- L-FMg2N: r2SCAN+rVV10 shear modulus 79 GPa, Young's modulus 192 GPa
- Eu5O12Ru2 (C2/m, #12): r²SCAN shear modulus 62 GPa, Young's modulus 162 GPa
- Gd2Na2Sb2Se9 (C2/m, #12): r2SCAN+rVV10 shear modulus 20 GPa, Young's modulus 49 GPa
- Ga8Rh4Zr3 (Fm-3m, #225): r²SCAN shear modulus 65 GPa, Young's modulus 172 GPa
- Ni2ZnP (Pnma): r²SCAN shear modulus 63 GPa, Young's modulus 167 GPa
- BiTi5 (Cmmm, #65): r2SCAN+rVV10 shear modulus 46 GPa, Young's modulus 120 GPa
- HgMg2S4Zn (I-42m, #121): r²SCAN shear modulus 22 GPa, Young's modulus 59 GPa
- SSc2 (P4/nmm, #129): GGA-PBEsol shear modulus 46 GPa, Young's modulus 115 GPa
- ScHf3N2 (P-3m1): r²SCAN shear modulus 76 GPa, Young's modulus 197 GPa
- germanium diarsenide (Pbam, #55): r2SCAN+D4 shear modulus 17 GPa, Young's modulus 43 GPa
- RhScSi2 (Pnma, #62): r²SCAN shear modulus 94 GPa, Young's modulus 233 GPa
- As4La5Te (Immm, #71): r2SCAN+rVV10 shear modulus 42 GPa, Young's modulus 104 GPa
- As2CaRh (Pnma, #62): r²SCAN shear modulus 43 GPa, Young's modulus 107 GPa
- In2NSc2 (R-3m, #166): r²SCAN shear modulus 40 GPa, Young's modulus 105 GPa
- LiO2Ta (P63/mmc, #194): r²SCAN shear modulus 118 GPa, Young's modulus 290 GPa
- CuLi5N3Ni2 (Amm2, #38): r²SCAN shear modulus 49 GPa, Young's modulus 121 GPa
- GaNi4Y4 (C2/m, #12): r²SCAN shear modulus 23 GPa, Young's modulus 62 GPa
- As2Ba2O8Sn (R-3m, #166): r²SCAN shear modulus 36 GPa, Young's modulus 93 GPa
- Au7Ba4F32Lu (P1, #1): r²SCAN shear modulus 10 GPa, Young's modulus 25 GPa
- CdO4Rh2 (Fd-3m, #227): r2SCAN+U shear modulus 44 GPa, Young's modulus 122 GPa
- NiSi31Ti16 (C2, #5): r²SCAN shear modulus 111 GPa, Young's modulus 266 GPa
- Fe2GeO4 (Pnma): r2SCAN+U shear modulus 34 GPa, Young's modulus 94 GPa
- ordered Mg0.5Cd0.5Te (R3m, #160): r2SCAN+rVV10 shear modulus 13 GPa, Young's modulus 36 GPa
- Zr4GaC2 (Cmcm): r²SCAN shear modulus 103 GPa, Young's modulus 254 GPa
- Ga2OY4 (I4/mmm, #139): r²SCAN shear modulus 52 GPa, Young's modulus 127 GPa
- AlFeZr (Amm2, #38): r²SCAN shear modulus 79 GPa, Young's modulus 195 GPa
- AlGeHSr (P3m1, #156): r2SCAN+rVV10 shear modulus 45 GPa, Young's modulus 106 GPa
- perovskite CdVO3 (Pnma): r²SCAN shear modulus 88 GPa, Young's modulus 232 GPa
- SeSi2 (Cmcm, #63): r2SCAN+rVV10 shear modulus 27 GPa, Young's modulus 67 GPa
- ZnAl2SiN4 (I-42m): r2SCAN+rVV10 shear modulus 130 GPa, Young's modulus 324 GPa
- Ag2Sr5 (C2/c, #15): r²SCAN shear modulus 7 GPa, Young's modulus 18 GPa
- Cu4Si (I4/m): r²SCAN shear modulus 59 GPa, Young's modulus 157 GPa